Calculated properties

a shorted capacitor of wurtzite Al0.67Sc0.33N (0001) between Pt(111) electrodes, 8 cation planes thick, ordered alloy with zigzag chains of the rarer cation, fcc Pt strained to fit the film, single domain, with In in place of all the outermost cations at its top interface, polarized toward the top interface, planes counted from the interface that the polarization points away from; r²SCAN+rVV10 (remark: not checked against measurements); density of states at the Fermi level in cation plane 7: 0.013 per eV per cation; density of states at the Fermi level in cation plane 8: 0.11 per eV per cation